Ga₂Mg₃Se₆ (R3, No. 146) by Boltzmann equation in r²SCAN+rVV10 => ratio of coherence conductivity κ_c to total lattice thermal conductivity κ_L at 300 K (BTE with the r2SCAN functional) 2.00 %, κ_L anisotropy (max/min) at 300 K from the r²SCAN phonon BTE 1.08, κ_lat along the lowest-conductivity axis (T = 300 K, BTE, r²SCAN) 4.14 W/m-K, ⟨Γ/ω⟩ (phonon BTE, r2SCAN, 300 K) 1.30 %, average κ_lat (r2SCAN+vdW, 300 K) 4.25 W/m-K